DFT results

According to GGA-PBEsol, monoclinic ordered RuGe₀.₅Si₀.₅ (No. 4) (+4.5% strain applied along the [100] axis) has an energy relative to the unstrained cell of 12.80 meV/atom and a uniaxial stress, positive in tension of 6.441 GPa.
According to GGA-PBE, rhombohedral Pb₂SnHfO₆ (No. 160) (-3% strain applied along the [112̄0] axis) has an electron effective mass of 0.35 m_e.
At the optB88-vdW level, InGa3Se2S2 (P3m1) shows a formation energy of -0.67 eV/atom.
At the HSE06@PBE level, rhombohedral ordered LiTa₀.₅Nb₀.₅O₃ (No. 148) ((0001)-plane biaxial strain: -1%) shows a computed smallest direct gap of 4.984 eV.
At the GGA-PBEsol level, SnCdS2 (P4/mmm) (+1% uniaxial strain along [100]) shows a lowest optical phonon at the zone centre (negative if imaginary) of 49.49 cm⁻¹.
According to GGA-PBE, tetragonal Fe₂PtNi (No. 139) has a magnetic moment of 1.69 μB/atom.
At the PBE+U level, orthorhombic Sr₂CaMn₄O₈ (No. 65) shows a computed gap between filled and empty bands at the mesh's k-points, which can be wider than the band gap (0 if under 0.1 eV) of 0.00 eV.
At the GGA-PBE level, orthorhombic W₃TeO₁₂ (No. 47) shows a density of 6.475 g/cm³, a mean distance to the nearest neighbour of 1.907 Å, a lattice constant a of 3.824 Å, a lattice constant b of 5.407 Å, a lattice constant c of 10.80 Å and a mean distance from the Te site to its 6 nearest neighbours of 1.919 Å.
At the Stillinger-Weber (force field) level, trigonal ordered ZnS₀.₅Se₀.₅ (No. 156) shows a volume of 21.4 Å³/atom.
According to SevenNet-l3i5 (machine-learned potential), orthorhombic ordered Sn₀.₂₅Si₀.₇₅O₂ (No. 71) has a bulk modulus of 229 GPa.
According to GGA-PBEsol, a sheet of GeS has a mean in-plane Young's modulus of the sheet of 32.45 N/m.
At the rVV10 level, monoclinic ordered MoS₀.₅Se₀.₅Te (No. 8) shows a volume of 23.2 Å³/atom.
According to WC, orthorhombic ordered Ga₀.₅Al₀.₅Sb₀.₂₅As₀.₇₅ (No. 42) (shear strain of +5.4% between the [001] and [010] directions) has a hole mass (harmonic mean over directions) of 0.128 m_e.
At the HSEsol level, orthorhombic lead scandium tantalate (No. 25) shows a computed band gap of 3.44 eV.
At the GGA-PBEsol level, monoclinic ordered Mg₂Cd₀.₅Zn₀.₅As₂ (No. 6) shows a shortest distance from Cd to its first shell of neighbours of 2.667 Å and a longest distance from Cd to its first shell of neighbours of 3.063 Å.
According to PW91, 2H-Si₀.₅Ge₀.₅ (+2% strain applied along the [11̄00] axis) has a lowest optical phonon at the zone centre (negative if imaginary) of 66.37 cm⁻¹.
At the rigid-ion Morse (force field) level, monoclinic CoZnO₂ (No. 8) ((001)-plane biaxial strain: -3%) shows a volume of 11.5 Å³/atom.
According to r2SCAN+rVV10, MnFe2Co (P3m1) has a volume of 9.9 Å³/atom.
At the LDA level, orthorhombic indium oxide (No. 62) shows a computed smallest direct gap of 0.537 eV. Measurements on In2O3 (Ia-3) find a band gap of 2.7 eV.
At the GGA-PBE level, Na3P (Fm-3m) (remark: without LO-TO splitting) shows a highest zone-center phonon of 195 cm-1.
According to PW91, trigonal Si₃CGe₂ (No. 156) ((0001)-plane biaxial strain: -4.5%) has a density of states within about 0.2 eV of the Fermi level of 0.241 states/eV per atom.
According to PBE+U, NaTi2Ni6O13 (R-3) has a formation energy of -1.72 eV/atom.
According to r2SCAN+rVV10, orthorhombic Co₃Ni₂Ge₂Si₃ (No. 65) has a density of states within about 0.2 eV of the Fermi level of 0.326 states/eV per atom, a spin polarisation near the Fermi level of 6.70 % and a largest spin moment on one atom of 0.862 μB.
At the PBE+U level, trigonal MnHg₄O₅ (No. 156) shows a largest spin moment on one atom of 4.580 μB.